Within DFT-HSE06, tetragonal KTlSe<sub>2</sub> [No. 140] is found to have a theoretical widest gap near the Fermi level of 1.970 eV and a theoretical gap between filled and empty levels of 1.970 eV.
A zinc atom occupying a magnesium lattice site (4-fold site) in hexagonal magnesium boron nitride [No. 194] (doped with 16.7% zinc) was studied in RS-DDH, where its theoretical widest gap near the Fermi level equals 3.120 eV and its theoretical gap between filled and empty levels equals 3.120 eV.